Simulation summary

Crystal & Space group & Case & expt. & Functional & Remark & Result \\
\hline
trigonal NiGa2ZrN4 & P3m1 & - & - & DFT (r2SCAN) & the magnetic order is undecided & net magnetic moment 0.0 μB per atom \\
Ag2HfO3 & R-3c & - & - & DFT (r2SCAN) & - & volume 15 Å³ per atom \\
Nd2AlMoO6 & P21/c & - & - & DFT (r2SCAN) & 4f moments left out & net magnetic moment 0.0 μB per atom \\
tetragonal Co3Ni & I4/mmm & - & - & DFT (r2SCAN) & - & shear modulus 99 GPa; Young's modulus 257 GPa \\
KC12(PF6) & P-1 & - & - & r2SCAN+rVV10 & - & formation energy -1.2 eV per atom \\
hexagonal Hf2Mn3Si & P63/mmc & - & - & DFT (r2SCAN) & - & formation energy -0.4 eV per atom \\
tetragonal rubidium hexafluorogermanate (Rb2GeF6) & P4/mmm & - & - & DFT (r2SCAN) & - & electronic permittivity by r2SCAN 2.15 \\
Y7Zn2H10 & I4/mmm & reaction: release_H2 & - & the RPA on a reaction (on r2SCAN's orbitals) & - & energy to give off H2 by the RPA 2.29 eV per molecule \\
CeBi3Ir4O14 & R-3m & (21-31) surface & - & DFT (r2SCAN) & - & surface energy 1.2 J/m² \\
CoAlB3O7(OH) & Fmm2 & - & - & DFT (r2SCAN) & - & volume 7 Å³ per atom \\
tetragonal Mn2Ir2Al & I4/mmm & - & - & DFT (r2SCAN) & - & density 12.45 g/cm³; cohesive energy 5.50 eV/atom; states at Fermi level 0.24 per eV per atom \\
triclinic Tl4TiO4 & P-1 & - & - & r2SCAN+rVV10 & - & formation energy -1.6 eV per atom \\
Sn5Si & Pma2 & - & - & DFT (r2SCAN) & - & density 5.21 g/cm³; energy above competing phases 55 meV/atom; cohesive energy 3.44 eV/atom; states at Fermi level 0.01 per eV per atom \\
Mg3MoN4 & P-62m & - & - & DFT (r2SCAN) & - & bulk modulus 160 GPa \\
orthorhombic NbNF2 & Pna21 & - & - & r2SCAN+rVV10 & - & formation energy -2.4 eV per atom \\
monoclinic cupric fluoride(100) & - & - & - & DFT (r2SCAN) & - & ionization potential 7.4 eV \\
InGa2AlO6 & P63/mcm & - & - & DFT (r2SCAN) & - & formation energy -2.2 eV per atom \\
Zr2TiN2 & C2/m & - & - & DFT (r2SCAN) & - & formation energy -1.6 eV per atom \\
monoclinic AIS (AgInS2) & P21/m & - & AgInS2 (phase not stated): band gap = 1.9 eV & hybrid DFT (HSE06) & - & calculated band gap 2.0 eV \\
rutile SnO2 & P42/mnm & (210) surface & - & DFT (r2SCAN) & - & surface energy 1.6 J/m² \\
CaHgSn & Pnma & - & - & r2SCAN+rVV10 & - & net magnetic moment 0.0 μB per atom \\
tetragonal V2CuSn & P4mm & - & - & DFT (r2SCAN) & - & largest atomic moment 1.80 μB; magnetisation 0.00 T; size of the spin polarisation at Fermi level 0.00 % \\
monoclinic NaCr2Tc4O5F13 & C2 & - & - & r2SCAN+U & - & shear modulus 41 GPa; Young's modulus 97 GPa \\
monoclinic AgGa2ZrO6 & P21/c & - & - & DFT (r2SCAN) & - & largest atomic moment 0.30 μB; magnetisation 0.00 T; lead of parallel spins over the best other order -27 meV per magnetic atom \\